PET-OMAD-S (machine-learned potential) run on Ga₆Ir₄Y in I-42m finished: GH = 62.84 GPa, Young's modulus (Voigt–Reuss–Hill average) = 165.5 GPa, elastic constant C11 = 244.7 GPa, elastic constant C12 = 91.02 GPa, elastic constant C13 = 113.4 GPa, elastic constant C33 = 229.8 GPa
SevenNet-0+D3(BJ) (machine-learned potential) run on Zn₃NaKO₄ in Cm, neutral missing oxygen atom (v(O)) (next to 1 Na and 3 Zn), vs. pure elements, 27 atoms/cell finished: E_form = 4.05 eV
PET-OMAD-S (machine-learned potential) run on Ga₃In₂As₃Sb₂ in Cm, neutral missing arsenic atom (v(As)) (next to 3 Ga and 1 In), vs. pure elements, 30 atoms/cell finished: E_form = 2.49 eV
r²SCAN run on CaFeNiAs2, (100) film, about 8 Å thick (remark: not the ground state) finished: magnetic moment = 0.56 μB per atom